Simulation summary

Crystal; Symmetry; System; Theory; Result
GeN; P63/mmc; no spin; DFT (r2SCAN); heat of formation 0.07 eV atom⁻¹
(111)-oriented RuNdSi₂ surface; No. 11; -; DFT (r2SCAN); surface energy σ 1.51 J/m²
FeNi₆O₇; No. 15; -; r2SCAN+U; "density 6.63 g cm⁻³; ΔE vs. competing phases 35 meV/atom"
InPd₄Ni₂; No. 65; double counting: fixed, bands: pbesol, kelvin: 600; PBEsol+DMFT at 600 K with a fixed double counting, paramagnetic; "paramagnetic DMFT band gap 0.0 eV; effective mass enhancement from dynamical mean-field theory 2.30; Sommerfeld parameter γ per f.u. in dynamical mean-field theory (DMFT) 62.8 mJ/(mol K²); largest long-time local moment (z component, paramagnetic DMFT) 0.58 Bohr magnetons; maximum instantaneous local moment along a single axis (DMFT) 1.06 Bohr magnetons"